First-principles data

With HISS, we obtain for barium hexafluoroplumbate (#166) a calculated largest gap near EF of 6.461 eV and a calculated energy separation between the highest filled and lowest empty states of 6.461 eV.
With PET-MAD-S 1.6+D3(BJ) (machine-learned potential), we obtain for Al5As2Sb3 (#8) an average volume per atom of 26 Å^3/atom.
With PBEsol, we obtain for the point defect Au_{Ag} (4-fold site) in Ag6SiSO8 (#141) (1-in-12 replacement) a calculated largest gap near EF of 0.866 eV.
With r²SCAN, we obtain for CsScGeBr6 (P312) an average volume per atom of 39 Å^3/atom.
Calculations on the point defect Al_{Zn} (site 6 of 8) in Zn8S3Te5 (#6) (1-in-16 replacement) with HSE06 yield a substitution energy E_sub of 1.1 eV.
Calculations on a (100) slab of Pt4CuGa (#12) (11.0 Å thick film) with HISS yield a density of states within about 0.2 eV of the Fermi energy of 0.366 states/eV per atom.
Calculations on a thin (111)-oriented layer of Cu2P (thickness ≈ 12 Å, Pd substituted for the outermost Cu) with HISS+SOC yield a calculated energy gap of 0.0 eV.
As measured, Ni2GeO4 (Fd-3m) has an ordered moment of 2.2 μB (spinel, for Ni, neutron diffraction). With HISS, we obtain for spinel nickel germanate a calculated largest gap near EF of 4.860 eV, a calculated energy separation between the highest filled and lowest empty states of 4.860 eV and a maximum local spin moment of 1.764 μB.
With LDA+U, we obtain for the point defect Pt_{Mn} in Ba3Mn2WO9 (#164) (1-in-4 replacement) a net spin magnetization integrated over the cell of 12.99 μB and a maximum local spin moment of 4.401 μB.
Calculations on 6H-barium ruthenate (#194) with optPBE-vdW yield a formation energy per atom of -2.1 eV/atom.
Calculations on Pb2CdS3 (#63) with r2SCAN+SOC yield a calculated min. direct gap of 0.786 eV.
With HSE06, we obtain for a (010) slab of cotunnite-type europium(II) chloride (4.4 Å thick film) a calculated energy gap of 3.6 eV.
Calculations on a (100) slab of SrIrCoB2 (#119) (3.7 Å thick film) with r²SCAN (remark: doubtful) yield a workfunction of 4.6 eV.
With r²SCAN, we obtain for ScGaO3 (R-3) a calculated energy gap of 4.9 eV.
With EAM (force field), we obtain for the (110) surface of FeW3 (Fm-3m) (6.5 Å film) a surface energy σ of 2.5 J/m².
Calculations on the point defect Re_{Ge} in Ge2As2Te5 (#164) (25% Re-doped) with TASK (remark: doubtful: the moment doesn't fit the electron count, so bands are partly filled on this k-mesh) yield a calculated energy separation between the highest filled and lowest empty states of 0.000 eV.
With WC, we obtain for Ta substituting for Fe in bcc Fe (Im-3m) (12.5% Ta) a density of states within about 0.4 eV of the Fermi energy of 0.755 states/eV per atom, a DOS spin polarization near EF of 12.79 %, a net spin magnetization integrated over the cell of 13.89 μB and a maximum local spin moment of 2.381 μB.
With r²SCAN, we obtain for the point defect V_{K}^{×} in CsKIn2Pb2 (#99) (24-atom supercell, elemental reference states) an E_f of 1.3 eV.
With r2SCAN+D3(BJ)-ATM, we obtain for the point defect Te_{Se} (site 3 of 7) in TiSn3SSe7 (#6) (1-in-14 replacement) (remark: doubtful: it includes the strain energy of another functional's geometry) a substitution energy E_sub of 0.6 eV.
With MS-PBEl, we obtain for a (11-20) slab of GeSi6C (#160) (7.4 Å thick film) a density of states within about 0.2 eV of the Fermi energy of 0.174 states/eV per atom.
Calculations on W substituting for Nb (site 2 of 3) in Nb5SnGe2 (Fmmm) (1 in 20) with rev-vdW-DF2 yield a density of states within about 0.4 eV of the Fermi energy of 0.496 states/eV per atom.
Calculations on the point defect Sc_{Ti} in ZrTi4 (#12) (1-in-24 replacement) with r²SCAN yield a density of states within about 0.4 eV of the Fermi energy of 1.454 states/eV per atom.
Calculations on the point defect V_{Sn}^{×} in Ni3InSnSe2 (#166) (28-atom supercell, elemental reference states) with r2SCAN-L (remark: doubtful: it includes the strain energy of another functional's geometry) yield an E_f of 1.1 eV.
With HSE06, we obtain for a thin (010)-oriented layer of Zr2O (thickness ≈ 8 Å, Hf substituted for the outermost Zr) a workfunction of 3.9 eV.
Calculations on Heusler HfPd2Sn with BEEF-vdW yield an average volume per atom of 18 Å^3/atom.
With PET-OMat-S (machine-learned potential), we obtain for InAl4As3Sb2 (#5) a Hill shear modulus of 31.56 GPa, an E_VRH of 79.61 GPa, a VRH Poisson's ratio of 0.261, a HV (empirical estimate) of 4.765 GPa, a speed of sound (longitudinal, polycrystalline) of 4.799 km/s and a transverse sound velocity vt of the polycrystalline aggregate of 2.728 km/s.
Calculations on the point defect V_{Mo}^{×} in a sheet of WMo2O8 (33-atom supercell, elemental reference states) with optPBE-vdW (remark: doubtful: it includes the strain energy of another functional's geometry) yield an E_f of 8.1 eV.
Calculations on the point defect Ga_{Hg} (site 2 of 2) in MgCdHgS3 (#156) (1-in-6 replacement) with LDA (remark: doubtful: the moment doesn't fit the electron count, so bands are partly filled on this k-mesh) yield a net spin magnetization integrated over the cell of 0.531 μB and a maximum local spin moment of 0.048 μB.
With r2SCAN+rVV10, we obtain for Pt5Ni4 (#12) a formation energy per atom of -0.1 eV/atom.
With r2SCAN+SOC, we obtain for the point defect Cd_{Cu} (site 1 of 3) in PdCu5 (#65) (1-in-30 replacement) a density of states within about 0.4 eV of the Fermi energy of 0.292 states/eV per atom.
Calculations on CaAgCuSi2 (#119) with HSE06 yield a density of states within about 0.2 eV of the Fermi energy of 0.235 states/eV per atom.
With r²SCAN, we obtain for the point defect P_{O} in CuBiO2 (#71) (1-in-16 replacement) a unit cell dimension a of 4.033 Å, a b-axis lattice constant of 6.013 Å, a c lattice constant of 11.30 Å, a mean dopant–nearest-neighbour distance of 2.080 Å and a change in average atomic volume of 3.917 %.